gas-phase dissociation InH3(OH2)⁺ (in loosely held pieces) → InH2(OH2) + H⁺
functional: ωB97M-V//ωB97X-D3(BJ)
remark: not checked against measurements
dissociation energy (T = 0 K): 7.73 eV

gas-phase dissociation SnEt3Cl⁺ → SnEt2Cl + C2H5⁺
functional: ωB97M-V//ωB97X-D3(BJ)
remark: not checked against measurements
dissociation energy (T = 0 K): 2.29 eV

the gas-phase dissociation SnMe2(SiH3)⁻ → SnMe2 + SiH3⁻
functional: ωB97M-V//ωB97X-D3(BJ)
remark: not checked against measurements
dissociation energy (T = 0 K): 2.11 eV

gas-phase dissociation SiHMe3⁺ → SiMe3 + H⁺
functional: ωB97M-V//ωB97X-D3(BJ)
remark: not checked against measurements
dissociation energy (T = 0 K): 7.88 eV

the gas-phase dissociation ZnCl(OiPr)⁻ → ZnCl⁻ + OiPr
functional: ωB97M-V//ωB97X-D3(BJ)
remark: not checked against measurements
dissociation energy (T = 0 K): 2.19 eV

SnF2Br⁻ + F dissociation channel of isolated SnF3Br⁻
functional: ωB97M-V//ωB97X-D3(BJ)
remark: not checked against measurements
dissociation energy (T = 0 K): 3.03 eV

the gas-phase dissociation SeMe(CF3)⁺ → Se(CF3)⁺ + CH3
functional: ωB97M-V//ωB97X-D3(BJ)
remark: not checked against measurements
dissociation energy (T = 0 K): 3.54 eV

dissociation of gaseous TaF2(NH2)⁻ into TaF2 and NH2⁻
functional: ωB97M-V//ωB97X-D3(BJ)
remark: not checked against measurements; a ground state's spin is unsure
dissociation energy (T = 0 K): 4.49 eV

the gas-phase dissociation RuOF2⁻ → RuF2⁻ + O
functional: ωB97M-V//ωB97X-D3(BJ)
remark: not checked against measurements
dissociation energy (T = 0 K): 4.62 eV

gas-phase dissociation Htriaz⁺ (rearranged) → triaz⁺ + H, parent molecule: 1,3-diisopropyltriazene, triaz: the neutral radical of the 1,3-diisopropyltriazenido ligand
functional: ωB97M-V//ωB97X-D3(BJ)
remark: not checked against measurements; the ion is at best metastable
dissociation energy (T = 0 K): 3.09 eV

gas-phase dissociation Mg(NH2)(NEt2)⁻ → Mg(NH2)⁻ + NEt2
functional: ωB97M-V//ωB97X-D3(BJ)
remark: not checked against measurements
dissociation energy (T = 0 K): 2.04 eV

the gas-phase dissociation ZrBr4⁻ → ZrBr3 + Br⁻
functional: ωB97M-V//ωB97X-D3(BJ)
remark: not checked against measurements
dissociation energy (T = 0 K): 2.76 eV

the gas-phase dissociation B(tBu)Cl2⁺ → BCl2⁺ + tBu
functional: ωB97M-V//ωB97X-D3(BJ)
remark: not checked against measurements
dissociation energy (T = 0 K): 1.76 eV

gas-phase cleavage of the Mg⁺–I bond in MgI⁺ to give Mg⁺ and I
functional: ωB97M-V//ωB97X-D3(BJ)
remark: not checked against measurements
dissociation energy (T = 0 K): 2.01 eV

the gas-phase dissociation AlH2(NHtBu)⁺ → AlH2 + NHtBu⁺ (rearranged)
functional: ωB97M-V//ωB97X-D3(BJ)
remark: not checked against measurements
dissociation energy (T = 0 K): 1.01 eV

gas-phase dissociation Rh(allyl)(CO)2⁻ → Rh(CO)2 + allyl⁻
functional: ωB97M-V//ωB97X-D3(BJ)
remark: not checked against measurements
dissociation energy (T = 0 K): 3.04 eV

gas-phase dissociation Pd(allyl)(OH)⁺ → Pd(OH)⁺ + allyl
functional: ωB97M-V//ωB97X-D3(BJ)
remark: not checked against measurements; unsure, as CCSD(T) disagrees
dissociation energy (T = 0 K): 3.23 eV

dissociation of AlH2Br⁻ into AlHBr and H⁻ in the gas phase
functional: ωB97M-V//ωB97X-D3(BJ)
remark: not checked against measurements
dissociation energy (T = 0 K): 3.42 eV

the gas-phase dissociation AlH2(iBu)⁻ → AlH2⁻ + iBu
functional: ωB97M-V//ωB97X-D3(BJ)
remark: not checked against measurements
dissociation energy (T = 0 K): 2.41 eV

the gas-phase dissociation MoCpF⁺ → MoF + Cp⁺
functional: ωB97M-V//ωB97X-D3(BJ)
remark: not checked against measurements
dissociation energy (T = 0 K): 5.64 eV

breakup of the gaseous As(SH)⁺ ion into a singly charged arsenic cation and neutral SH
functional: ωB97M-V//ωB97X-D3(BJ)
remark: not checked against measurements; an atom's spin-orbit lowering may be too small
dissociation energy (T = 0 K): 3.99 eV

gas-phase dissociation HfMeF⁺ → HfF⁺ + CH3
functional: ωB97M-V//ωB97X-D3(BJ)
remark: not checked against measurements; spin-contaminated
dissociation energy (T = 0 K): 3.06 eV

gas-phase dissociation AsCl2(NEtMe)⁺ → AsCl(NEtMe) + Cl⁺
functional: ωB97M-V//ωB97X-D3(BJ)
remark: not checked against measurements; the ion is at best metastable
dissociation energy (T = 0 K): 8.01 eV

the gas-phase dissociation Sc(SiMe3)Cl2⁻ → Sc(SiMe3)Cl + Cl⁻
functional: ωB97M-V//ωB97X-D3(BJ)
remark: not checked against measurements
dissociation energy (T = 0 K): 3.34 eV

H⁺ elimination from AlHBr2⁺ in vacuum to yield AlBr2
functional: ωB97M-V//ωB97X-D3(BJ)
remark: not checked against measurements
dissociation energy (T = 0 K): 6.68 eV

the gas-phase dissociation BHI2⁻ → BHI⁻ + I
functional: ωB97M-V//ωB97X-D3(BJ)
remark: not checked against measurements
dissociation energy (T = 0 K): 3.22 eV

gas-phase dissociation CF3COMe⁺ → CF3CO + CH3⁺, parent molecule: 1,1,1-trifluoroacetone
functional: ωB97M-V//ωB97X-D3(BJ)
remark: not checked against measurements
dissociation energy (T = 0 K): 3.13 eV

the gas-phase dissociation RuO(OH)2⁻ → Ru(OH)2⁻ + O
functional: ωB97M-V//ωB97X-D3(BJ)
remark: not checked against measurements
dissociation energy (T = 0 K): 5.05 eV

gas-phase dissociation ZrCp(NMe2)⁺ (rearranged) → ZrCp + NMe2⁺
functional: ωB97M-V//ωB97X-D3(BJ)
remark: not checked against measurements; a ground state's spin is unsure; the ion is taken intact, though it has a lower isomer
dissociation energy (T = 0 K): 7.46 eV

H loss from InHBr2⁺ to give InBr2⁺ in the gas phase
functional: ωB97M-V//ωB97X-D3(BJ)
remark: not checked against measurements
dissociation energy (T = 0 K): 0.76 eV

gas-phase dissociation ZnMe(OPh)⁻ → Zn(OPh)⁻ + CH3
functional: ωB97M-V//ωB97X-D3(BJ)
remark: not checked against measurements
dissociation energy (T = 0 K): 1.22 eV

F loss from SnFCl⁺ to give SnCl⁺ in the gas phase
functional: ωB97M-V//ωB97X-D3(BJ)
remark: not checked against measurements
dissociation energy (T = 0 K): 1.81 eV